Computed values

Crystal, Space group, Functional, Result
K₂Si₄Sr, No. 46, r²SCAN, net moment 0.00 μB/atom
V9InSn2, P-3c1, r²SCAN, largest atomic moment 1.58 μB; magnetisation 0.00 T; size of the spin polarisation at Fermi level 0.00 %; lead of parallel spins over the best other order -79 meV per magnetic atom
Mn3Pd2Ga, C2/m, r²SCAN, density 8.26 g/cm³; energy above competing phases 60 meV/atom; cohesive energy 3.84 eV/atom; states at Fermi level 0.38 per eV per atom
Au₁₆Cs₁₅(110) surface, No. 25, r²SCAN, surface energy 0.18 J/m2